First-principles data

Within HSE, LuSc$_{3}$S$_{6}$ [C2/m] is found to have a calculated E$_{g}$ (direct) of 2.58 eV. Within HSE, BiB$_{2}$AsO$_{6}$ [P2$_{1}$] is found to have a calculated E$_{g}$ (direct) of 5.54 eV, a calculated electronic band gap E$_{g}$ with SOC included of 4.97 eV, a mass density of 2.79 g/cm^3 and an energy above the convex hull of competing phases of 43 meV/atom. Na$_{7}$NbSiS$_{8}$ [P$\bar{4}$] was studied in r²SCAN, where its mass density equals 2.26 g/cm^3 and its cohesive energy per atom equals 3.73 eV per atom. Within r²SCAN, Ce$_{2}$N$_{2}$Se [P$\bar{3}$m1] is found to have a bulk modulus B of 113 GPa.